Zr2ReRh in P4/mmm, #123 by MACE-MPA-0 (machine-learned potential) -> bulk modulus 194 GPa
ZrNb in Fd-3m by hybrid DFT (HSE06) -> density of states within about 0.2 eV of the Fermi level 1.328 states/eV per atom, mean Fermi velocity 4.917 10⁵ m/s
ZrS in P-62m, #189 by BLYP -> lowest optical phonon at the zone centre (negative if imaginary) 88.48 cm⁻¹
Ta3Pd2 in I4/mmm, #139, (001)-plane biaxial strain: -1% by DFT (r2SCAN) -> lattice constant a 3.252 Å, lattice constant c 15.67 Å, density 15.14 g/cm³, mean distance to the nearest neighbour 2.732 Å, shortest distance from Ta to its first shell of neighbours 2.702 Å, longest distance from Ta to its first shell of neighbours 3.373 Å
tetragonal BaO2, -0.75% axial strain in the [001] direction by revPBE0 -> calculated smallest direct gap 4.647 eV
Pb4SnS4Se in R-3m, #166, (0001)-plane biaxial strain: -2% by vdW-DF-cx -> volume 26 Å³/atom
NaLiTeO4 in I-4, #82 by DFT (r2SCAN) (remark: without LO-TO splitting) -> highest zone-center phonon frequency 796 cm-1
cubic CdO2 in Pa-3 by HSE06+BSE -> binding energy of the lowest direct exciton 0.732 eV, energy of the lowest bright exciton 2.599 eV
CdZn4O5 in C2/m by DD-RSH-CAM -> calculated band gap 3.2 eV
Mn4Fe2SiGe5 in Immm, #71 by DFT-PBEsol -> formation energy -0.2 eV/atom
HfPt3B in Pm-3m, #221, fixed HfRh3B cell by DFT (r2SCAN) -> lowest optical phonon at the zone centre (negative if imaginary) -123.5 cm⁻¹
Ca2MgH6 in P-3m1, #164 by DFT-PBEsol (remark: without LO-TO splitting) -> highest zone-center phonon frequency 1365 cm-1
Mo3Ru in P4/mmm, #123, fixed Ta3Ru cell by DFT-PBEsol -> density of states within about 0.2 eV of the Fermi level 1.290 states/eV per atom, mean Fermi velocity 3.091 10⁵ m/s
PRhF6 in R-3, #148 by DFT-PBEsol -> net magnetic moment 0.2 μB/atom
MgYPt4 in F-43m, #216, fixed MgYNi4 cell by HSEsol -> calculated band gap 0.0 eV
MoCu2Al in P4/mmm, #123 by DFT (r2SCAN) -> resistivity from phonons at 300 K (in the basal plane) 20.73 μΩ cm, resistivity from phonons at 300 K (along c) 20.37 μΩ cm, electron-phonon coupling constant λ 0.301, electrons' mean free path at 300 K 7.507 nm